Crystal & Case & Method & Remark & Segregation energy from the film's middle (negative if favorable) [eV per Nb] \\
\hline
substrate-free HfO$_2$ film with a thickness of 6 cation layers, cut parallel to the (001) plane of the polar Pca21 crystal & polar axis c, 1×2 cell, with 2 × (OH⁻ added on the positive face and H⁺ added on the negative face), doped with 1 Nb for Hf and 1 N for O per 52 Å² cell, dopants in the outermost cation layer at the polarization's negative face & one-shot HSE06 on r2SCAN+rVV10 orbitals and geometries & the same calculation in r2SCAN+rVV10 missed its lab check & -1.203 \\